Calculated properties

When a (10-10) thin film of Ti4Nb3Pt2 (about 8 Å thick (on the ordered crystal's own axes)) is calculated with HSE12s, the theoretical bandgap energy is 0.00 eV.

When La3Cu2Zn (P4/mmm) is calculated with HISS, the theoretical bandgap energy is 0.00 eV.